{"compound": "Mn2 N1 Zn2", "space_group": "Cmmm", "system": "same cell size and shape as Mn₂Co₂N", "method": "GGA-PBEsol", "density of states within about 0.2 eV of the Fermi energy [states/eV per atom]": 0.826, "spin polarization near E_F [%]": -19.15, "maximum atom-resolved spin moment [μB]": 1.833}
{"compound": "ZrHf2TiSi4", "space_group": "Pmm2", "method": "r²SCAN", "remark": "doubtful: the k-mesh, or the interpolation on it, may be too coarse", "density of states within about 0.2 eV of the Fermi energy [states/eV per atom]": 0.402}
{"compound": "Si4 Ta1 Zr1", "space_group": "F222", "system": "[001] axis strained uniaxially by +3%", "method": "GGA-PBE", "density of states within about 0.2 eV of the Fermi energy [states/eV per atom]": 0.255, "E_strain [meV atom⁻¹]": 14.18, "uniaxial tensile stress (negative in compression) [GPa]": 9.359}
{"compound": "Co2 Fe3", "space_group": "I4/mmm", "system": "+2.25% (001) biaxial strain, out-of-plane dimension fixed", "method": "revPBE", "density of states within about 0.2 eV of the Fermi energy [states/eV per atom]": 0.616, "spin polarization near E_F [%]": -52.96, "maximum atom-resolved spin moment [μB]": 2.824}
{"compound": "Ag3 Cu3 Sn2", "space_group": "Pmm2", "method": "GGA-PBEsol", "density of states within about 0.2 eV of the Fermi energy [states/eV per atom]": 0.288}
{"compound": "Si2 Sn1", "space_group": "P3̄m1", "method": "GGA-PBE", "density of states within about 0.2 eV of the Fermi energy [states/eV per atom]": 0.301}
{"compound": "Al4 Na1 Sc1", "space_group": "Pm", "method": "GGA-PBEsol", "density of states within about 0.2 eV of the Fermi energy [states/eV per atom]": 0.491}
{"compound": "Ba1 Cu1 Fe1 O5 Y1", "space_group": "P4mm", "system": "under biaxial strain of -1.5% in the (001) plane", "method": "DFT-LDA", "density of states within about 0.2 eV of the Fermi energy [states/eV per atom]": 0.225, "maximum atom-resolved spin moment [μB]": 3.550}
{"compound": "Pd2Ge", "space_group": "P63/mmc", "system": "at 6 GPa", "method": "GGA-PBE", "density of states within about 0.2 eV of the Fermi energy [states/eV per atom]": 0.516}
{"compound": "TiAl", "space_group": "P4/nmm", "system": "+1% uniaxial strain along [110]", "method": "r²SCAN", "density of states within about 0.2 eV of the Fermi energy [states/eV per atom]": 0.865, "uniaxial tensile stress (negative in compression) [GPa]": 0.826}
{"compound": "Nb1 S3 Se1 W1", "space_group": "P3m1", "system": "under biaxial strain of +1.5% in the (0001) plane", "method": "rev-vdW-DF2", "density of states within about 0.2 eV of the Fermi energy [states/eV per atom]": 0.476, "E_strain [meV atom⁻¹]": 6.163, "average in-plane stress (tensile positive) [GPa]": 3.521}
{"compound": "C1 Hf2 Si1", "space_group": "Pmmn", "system": "at a pressure of 6 GPa", "method": "GGA-PBE", "density of states within about 0.2 eV of the Fermi energy [states/eV per atom]": 0.255}
{"compound": "Sc1 Te1", "space_group": "P6₃/mmc", "system": "[112̄0] axis strained uniaxially by +1.5%", "method": "GGA-PBEsol", "density of states within about 0.2 eV of the Fermi energy [states/eV per atom]": 0.519, "E_strain [meV atom⁻¹]": 0.934, "uniaxial tensile stress (negative in compression) [GPa]": 0.847}
{"compound": "Nb1 Ru2 Ta1", "space_group": "P4/mmm", "method": "DFT-LDA", "density of states within about 0.2 eV of the Fermi energy [states/eV per atom]": 0.889, "mean carrier speed at the Fermi energy [10⁵ m/s]": 3.968}
{"compound": "O6 Pb2 Ta1 Zr1", "space_group": "P4/mmm", "method": "r²SCAN", "density of states within about 0.2 eV of the Fermi energy [states/eV per atom]": 0.320}
{"compound": "S6 Ti1 Zr2", "space_group": "P3̄m1", "method": "r²SCAN", "density of states within about 0.2 eV of the Fermi energy [states/eV per atom]": 0.264}
{"compound": "GaAs", "space_group": "P63/mmc", "method": "AM05", "density of states within about 0.2 eV of the Fermi energy [states/eV per atom]": 0.444, "mean carrier speed at the Fermi energy [10⁵ m/s]": 8.583}
{"compound": "GeScGaS4", "space_group": "I-4m2", "method": "GGA-PBEsol", "density of states within about 0.2 eV of the Fermi energy [states/eV per atom]": 0.192}
{"compound": "PdAu2", "space_group": "Cmcm", "method": "DFT-LDA", "density of states within about 0.2 eV of the Fermi energy [states/eV per atom]": 0.326}
{"compound": "AuAg", "space_group": "P63/mmc", "system": "on the lattice of AuSn", "method": "GGA-PBEsol", "density of states within about 0.2 eV of the Fermi energy [states/eV per atom]": 0.305, "mean carrier speed at the Fermi energy [10⁵ m/s]": 8.335}
{"compound": "Al6 Nb1 Ta1", "space_group": "C2/m", "system": "under biaxial strain of -1% in the (001) plane", "method": "GGA-PBEsol", "density of states within about 0.2 eV of the Fermi energy [states/eV per atom]": 0.139}
{"compound": "CSi2", "space_group": "P-3m1", "system": "+1.5% uniaxial strain along [11-20]", "method": "DFT-LDA", "density of states within about 0.2 eV of the Fermi energy [states/eV per atom]": 0.205}
{"compound": "Nb3 P4 Ta1", "space_group": "Pm", "system": "+1% strain along [001], no Poisson relaxation", "method": "GGA-PBE", "density of states within about 0.2 eV of the Fermi energy [states/eV per atom]": 0.713, "E_strain [meV atom⁻¹]": 1.378, "uniaxial tensile stress (negative in compression) [GPa]": 2.480}
{"compound": "Ta3 V1", "space_group": "Cmmm", "system": "same cell size and shape as Ta₃Nb", "method": "r²SCAN", "density of states within about 0.2 eV of the Fermi energy [states/eV per atom]": 1.458, "mean carrier speed at the Fermi energy [10⁵ m/s]": 3.835}